the fcc Rh(111) / about 5 Å of melt-quenched TaN / fcc Rh(111) junction, the lowest in energy of 3 small samples, listed from the bottom up, close-packed rows parallel, the two leads aligned
functional: r2SCAN meta-GGA
remark: this method missed its lab check; a learned potential made the glass; it has moments that may be an artifact
rigid work of separation (at the weakest rigid cut): 3.65 J/m²
relaxed work of separation (at the weakest rigid cut): 3.47 J/m²
rigid work of separation (between the lower Rh and the TaN): 5.67 J/m²
rigid work of separation (between the TaN and the upper Rh): 4.93 J/m²

fcc iridium(111) electrodes sandwiching roughly 5 Å of melt-quenched TaN, lowest-energy one of 3 small samples, layers from the bottom up, close-packed rows in parallel, electrodes twinned
functional: r2SCAN meta-GGA
remark: this method missed its lab check; a learned potential made the glass
rigid work of separation (at the weakest rigid cut): 2.57 J/m²
relaxed work of separation (at the weakest rigid cut): 1.18 J/m²
rigid work of separation (between the lower Ir and the TaN): 5.90 J/m²
rigid work of separation (between the TaN and the upper Ir): 6.00 J/m²

C11b MoSi2(110) / about 10 Å of melt-quenched TaN / C11b MoSi2(110) junction, energetically most favorable of 3 small supercell samples, bottom-to-top layer order, in-plane alignment with close-packed rows parallel
functional: GGA-PBEsol
remark: the same calculation in r2SCAN missed its lab check; a learned potential made the glass
rigid work of separation (at the weakest rigid cut): 4.17 J/m²
relaxed work of separation (at the weakest rigid cut): 2.98 J/m²
rigid work of separation (between the lower MoSi2 and the TaN): 4.77 J/m²
rigid work of separation (between the TaN and the upper MoSi2): 4.17 J/m²

melt-quenched MoO3 interlayer about 4 Å thick between bcc Mo(110) electrodes, average of 3 small cells, bottom to top, close-packed directions parallel
functional: r2SCAN meta-GGA
remark: this method missed its lab check; a learned potential made the glass; the film has reacted with the leads
rigid work of separation (at the weakest rigid cut): 2.74 J/m²
relaxed work of separation (at the weakest rigid cut): 1.32 J/m²

fcc copper(111) electrodes sandwiching roughly 10 Å of melt-quenched W2N, lowest-energy one of 3 small samples, layers from the bottom up, close-packed rows in parallel, electrodes twinned
functional: r2SCAN meta-GGA
remark: this method missed its lab check; a learned potential made the glass
rigid work of separation (at the weakest rigid cut): 3.10 J/m²
relaxed work of separation (at the weakest rigid cut): 3.00 J/m²
rigid work of separation (between the lower Cu and the W2N): 3.26 J/m²
rigid work of separation (between the W2N and the upper Cu): 3.33 J/m²

MnP-type NiSi(010) / about 10 Å of melt-quenched TaN / MnP-type NiSi(010) junction, energetically most favorable of 3 small supercell samples, bottom-to-top layer order, in-plane alignment with close-packed rows parallel
functional: GGA-PBEsol
remark: the same calculation in r2SCAN missed its lab check; a learned potential made the glass
rigid work of separation (at the weakest rigid cut): 3.67 J/m²
relaxed work of separation (at the weakest rigid cut): 2.73 J/m²
rigid work of separation (between the lower NiSi and the TaN): 4.30 J/m²
rigid work of separation (between the TaN and the upper NiSi): 3.67 J/m²

Ru(hcp)(0001) / a-TaN, about 10 Å, melt-quenched / Ru(hcp)(0001), energetically most favorable of 3 small supercell samples, bottom-to-top layer order, in-plane alignment with close-packed rows parallel
functional: RPBE
remark: the same calculation in r2SCAN missed its lab check; a learned potential made the glass
rigid work of separation (at the weakest rigid cut): 3.83 J/m²
relaxed work of separation (at the weakest rigid cut): 2.47 J/m²
rigid work of separation (between the lower Ru and the TaN): 3.90 J/m²
rigid work of separation (between the TaN and the upper Ru): 4.90 J/m²

the CsCl-type NiAl(110) / about 10 Å of melt-quenched W2C / CsCl-type NiAl(110) junction, the lowest in energy of 3 small samples, listed from the bottom up, close-packed rows parallel
functional: RPBE
remark: the same calculation in r2SCAN missed its lab check; a learned potential made the glass; the film is partly ordered
rigid work of separation (at the weakest rigid cut): 2.82 J/m²
relaxed work of separation (at the weakest rigid cut): 2.61 J/m²
rigid work of separation (between the lower NiAl and the W2C): 3.62 J/m²
rigid work of separation (between the W2C and the upper NiAl): 2.97 J/m²

melt-quenched Mo2O5 interlayer about 4 Å thick between bcc Mo(110) electrodes, energetically most favorable of 3 small supercell samples, bottom-to-top layer order, in-plane alignment with close-packed rows parallel
functional: RPBE
remark: the same calculation in r2SCAN missed its lab check; a learned potential made the glass; the film has reacted with the leads
rigid work of separation (at the weakest rigid cut): 2.49 J/m²
rigid work of separation (between the lower Mo and the Mo2O5): 6.71 J/m²
rigid work of separation (between the Mo2O5 and the upper Mo): 5.34 J/m²

NbC (space group Fm-3m), cleavage on the (110) plane, cut between atomic planes 1.58 Å apart, with Nb and C outermost on both sides
functional: r2SCAN meta-GGA
remark: not checked against measurements; r2SCAN probably overstates the clean faces' magnetism
rigid work of separation (both faces together, unrelaxed): 7.35 J/m²
peak traction (in rigid separation): 48.3 GPa
opening at the peak traction: 0.6 Å
rigid work of separation per broken bond: 1.63 eV

the fcc Cu(111) / about 10 Å of melt-quenched W2B / fcc Cu(111) junction, the lowest in energy of 3 small samples, listed from the bottom up, close-packed rows parallel, the two leads aligned
functional: RPBE
remark: the same calculation in r2SCAN missed its lab check; a learned potential made the glass; the film has reacted with the leads
rigid work of separation (at the weakest rigid cut): 2.19 J/m²
relaxed work of separation (at the weakest rigid cut): 2.15 J/m²
rigid work of separation (between the lower Cu and the W2B): 3.14 J/m²
rigid work of separation (between the W2B and the upper Cu): 2.93 J/m²

Ru(hcp)(0001) / a-W5Si3, about 10 Å, melt-quenched / Ru(hcp)(0001), average of 3 small cells, bottom to top, close-packed directions parallel
functional: r2SCAN meta-GGA
remark: this method missed its lab check; a learned potential made the glass
rigid work of separation (at the weakest rigid cut): 4.85 J/m²
relaxed work of separation (at the weakest rigid cut): 3.94 J/m²

the L12 Al3Sc(111) / about 5 Å of melt-quenched TiN / L12 Al3Sc(111) junction, mean of 3 small samples, listed from the bottom up, close-packed rows parallel, the two leads aligned
functional: r2SCAN meta-GGA
remark: this method missed its lab check; a learned potential made the glass; the film has reacted with the leads
rigid work of separation (at the weakest rigid cut): 2.44 J/m²
relaxed work of separation (at the weakest rigid cut): 2.20 J/m²

the L12 Al3Sc(111) / about 5 Å of melt-quenched TaN / L12 Al3Sc(111) junction, mean of 3 small samples, listed from the bottom up, close-packed rows parallel, the two leads aligned
functional: r2SCAN meta-GGA
remark: this method missed its lab check; a learned potential made the glass; the film has reacted with the leads
rigid work of separation (at the weakest rigid cut): 2.64 J/m²

the bcc Mo(110) / about 5 Å of melt-quenched TiN / bcc Mo(110) junction, the lowest in energy of 3 small samples, listed from the bottom up, close-packed rows parallel
functional: r2SCAN meta-GGA
remark: this method missed its lab check; a learned potential made the glass; the film has reacted with the leads
rigid work of separation (at the weakest rigid cut): 5.12 J/m²
relaxed work of separation (at the weakest rigid cut): 3.69 J/m²
rigid work of separation (between the lower Mo and the TiN): 5.63 J/m²
rigid work of separation (between the TiN and the upper Mo): 5.39 J/m²

melt-quenched TaN interlayer about 5 Å thick between bcc Mo(110) electrodes, energetically most favorable of 3 small supercell samples, bottom-to-top layer order, in-plane alignment with close-packed rows parallel
functional: GGA-PBEsol
remark: the same calculation in r2SCAN missed its lab check; a learned potential made the glass; the film has reacted with the leads
rigid work of separation (at the weakest rigid cut): 6.05 J/m²
relaxed work of separation (at the weakest rigid cut): 4.91 J/m²
rigid work of separation (between the lower Mo and the TaN): 6.58 J/m²
rigid work of separation (between the TaN and the upper Mo): 6.05 J/m²

CsCl-type RhAl(110) / about 10 Å of melt-quenched TiN / CsCl-type RhAl(110) junction, energetically most favorable of 3 small supercell samples, bottom-to-top layer order, in-plane alignment with close-packed rows parallel
functional: r2SCAN meta-GGA
remark: this method missed its lab check; a learned potential made the glass
rigid work of separation (at the weakest rigid cut): 2.66 J/m²
relaxed work of separation (at the weakest rigid cut): 2.23 J/m²
rigid work of separation (between the lower RhAl and the TiN): 2.66 J/m²
rigid work of separation (between the TiN and the upper RhAl): 3.23 J/m²

CsCl-type RuAl(110) / about 10 Å of melt-quenched Ta3SiN2 / CsCl-type RuAl(110) junction, energetically most favorable of 3 small supercell samples, bottom-to-top layer order, in-plane alignment with close-packed rows parallel
functional: RPBE
remark: the same calculation in r2SCAN missed its lab check; a learned potential made the glass
rigid work of separation (at the weakest rigid cut): 3.64 J/m²
relaxed work of separation (at the weakest rigid cut): 3.57 J/m²
rigid work of separation (between the lower RuAl and the Ta3SiN2): 3.88 J/m²
rigid work of separation (between the Ta3SiN2 and the upper RuAl): 3.82 J/m²

the bcc W(110) / about 10 Å of melt-quenched W5Si3 / bcc W(110) junction, the lowest in energy of 3 small samples, listed from the bottom up, close-packed rows parallel
functional: RPBE
remark: the same calculation in r2SCAN missed its lab check; a learned potential made the glass; the film has at least partly crystallized
rigid work of separation (at the weakest rigid cut): 4.35 J/m²
relaxed work of separation (at the weakest rigid cut): 3.35 J/m²
rigid work of separation (between the lower W and the W5Si3): 5.56 J/m²
rigid work of separation (between the W5Si3 and the upper W): 5.06 J/m²

melt-quenched W2N interlayer about 10 Å thick between bcc W(110) electrodes, energetically most favorable of 3 small supercell samples, bottom-to-top layer order, in-plane alignment with close-packed rows parallel
functional: r2SCAN meta-GGA
remark: this method missed its lab check; a learned potential made the glass; the film has reacted with the leads
rigid work of separation (at the weakest rigid cut): 5.65 J/m²
relaxed work of separation (at the weakest rigid cut): 3.19 J/m²
rigid work of separation (between the lower W and the W2N): 6.51 J/m²
rigid work of separation (between the W2N and the upper W): 6.98 J/m²

fcc iridium(111) electrodes sandwiching roughly 10 Å of melt-quenched TiN, mean of 3 small samples, listed from the bottom up, close-packed rows parallel, the two leads aligned
functional: r2SCAN meta-GGA
remark: this method missed its lab check; a learned potential made the glass; the film is partly ordered
rigid work of separation (at the weakest rigid cut): 3.99 J/m²
relaxed work of separation (at the weakest rigid cut): 3.12 J/m²

bcc Mo(110) / about 7 Å of melt-quenched MoO2 / fcc Rh(111) junction, the lowest in energy of 3 small samples, listed from the bottom up, matched at 14:15 surface cells, strained by up to 1.7%, each crystal's close-packed rows turned from the last one's by 11°
functional: GGA-PBEsol
remark: the same calculation in r2SCAN missed its lab check; a learned potential made the glass
rigid work of separation (at the weakest rigid cut): 1.62 J/m²
relaxed work of separation (at the weakest rigid cut): 0.81 J/m²
rigid work of separation (between the lower Mo and the MoO2): 9.78 J/m²
rigid work of separation (between the MoO2 and the upper Rh): 6.24 J/m²

fcc copper(111) electrodes sandwiching roughly 10 Å of melt-quenched TiN, lowest-energy of 3 small models, layers bottom-up, close-packed directions parallel, leads aligned
functional: GGA-PBEsol
remark: the same calculation in r2SCAN missed its lab check; a learned potential made the glass
rigid work of separation (at the weakest rigid cut): 2.34 J/m²
relaxed work of separation (at the weakest rigid cut): 1.76 J/m²
rigid work of separation (between the lower Cu and the TiN): 2.34 J/m²
rigid work of separation (between the TiN and the upper Cu): 2.49 J/m²

CsCl-type RuAl(110) / about 10 Å of melt-quenched Ta2N / CsCl-type RuAl(110) junction, energetically most favorable of 3 small supercell samples, bottom-to-top layer order, in-plane alignment with close-packed rows parallel
functional: RPBE
remark: the same calculation in r2SCAN missed its lab check; a learned potential made the glass; the film has at least partly crystallized
rigid work of separation (at the weakest rigid cut): 3.56 J/m²
relaxed work of separation (at the weakest rigid cut): 3.41 J/m²
rigid work of separation (between the lower RuAl and the Ta2N): 4.70 J/m²
rigid work of separation (between the Ta2N and the upper RuAl): 4.25 J/m²

melt-quenched MoO2 interlayer about 4 Å thick between bcc Mo(110) electrodes, energetically most favorable of 3 small supercell samples, bottom-to-top layer order, in-plane alignment with close-packed rows parallel
functional: r2SCAN meta-GGA
remark: this method missed its lab check; a learned potential made the glass; the film has reacted with the leads; it has moments that may be an artifact
rigid work of separation (at the weakest rigid cut): 2.62 J/m²
relaxed work of separation (at the weakest rigid cut): 0.59 J/m²
rigid work of separation (between the lower Mo and the MoO2): 4.72 J/m²
rigid work of separation (between the MoO2 and the upper Mo): 8.46 J/m²

CsCl-type IrAl(110) / about 10 Å of melt-quenched TaN / CsCl-type IrAl(110) junction, energetically most favorable of 3 small supercell samples, bottom-to-top layer order, in-plane alignment with close-packed rows parallel
functional: RPBE
remark: the same calculation in r2SCAN missed its lab check; a learned potential made the glass
rigid work of separation (at the weakest rigid cut): 3.51 J/m²
relaxed work of separation (at the weakest rigid cut): 3.06 J/m²
rigid work of separation (between the lower IrAl and the TaN): 4.25 J/m²
rigid work of separation (between the TaN and the upper IrAl): 3.95 J/m²

CaF2 (space group Fm-3m), (211) cleavage, fluorite phase, cleavage across a 1.11 Å interlayer gap, exposing calcium and fluorine on each face
functional: PBEsol on rescaled r2SCAN geometries
remark: not checked against measurements
rigid work of separation (both faces together, unrelaxed): 2.61 J/m²
peak traction (in rigid separation, estimated at r2SCAN's peak opening): 13.5 GPa

PbS (space group Fm-3m), (110) cleavage, separated between two adjacent mixed Pb–S layers, originally 2.11 Å apart
functional: r2SCAN meta-GGA
remark: not checked against measurements
rigid work of separation (both faces together, unrelaxed): 1.263 J/m²
peak traction (in rigid separation): 7.48 GPa
opening at the peak traction: 0.64 Å
rigid work of separation per broken bond: 0.50 eV

C54 TiSi2(001) / about 5 Å of melt-quenched TaN / C54 TiSi2(001) junction, the lowest in energy of 3 small samples, listed from the bottom up, close-packed rows parallel, with a the shortest axis and c the longest
functional: GGA-PBEsol
remark: the same calculation in r2SCAN missed its lab check; a learned potential made the glass; the film is partly ordered; the film has reacted with the leads
rigid work of separation (at the weakest rigid cut): 4.00 J/m²
rigid work of separation (between the lower TiSi2 and the TaN): 4.76 J/m²
rigid work of separation (between the TaN and the upper TiSi2): 4.00 J/m²

Ru(hcp)(0001) / a-Ta3SiN2, about 10 Å, melt-quenched / Ru(hcp)(0001), average of 3 small cells, bottom to top, close-packed directions parallel
functional: r2SCAN meta-GGA
remark: this method missed its lab check; a learned potential made the glass
rigid work of separation (at the weakest rigid cut): 4.39 J/m²
relaxed work of separation (at the weakest rigid cut): 3.02 J/m²

fcc rhodium(111) electrodes sandwiching roughly 15 Å of melt-quenched TiN, lowest-energy of 3 small models, layers bottom-up, close-packed directions parallel, leads aligned
functional: RPBE
remark: the same calculation in r2SCAN missed its lab check; a learned potential made the glass; the film is partly ordered
rigid work of separation (at the weakest rigid cut): 2.83 J/m²
relaxed work of separation (at the weakest rigid cut): 2.70 J/m²
rigid work of separation (between the lower Rh and the TiN): 4.63 J/m²
rigid work of separation (between the TiN and the upper Rh): 4.06 J/m²

the CsCl-type NiAl(110) / about 10 Å of melt-quenched Ta3SiN2 / CsCl-type NiAl(110) junction, the lowest in energy of 3 small samples, listed from the bottom up, close-packed rows parallel
functional: RPBE
remark: the same calculation in r2SCAN missed its lab check; a learned potential made the glass
rigid work of separation (at the weakest rigid cut): 2.97 J/m²
relaxed work of separation (at the weakest rigid cut): 2.23 J/m²
rigid work of separation (between the lower NiAl and the Ta3SiN2): 3.09 J/m²
rigid work of separation (between the Ta3SiN2 and the upper NiAl): 3.30 J/m²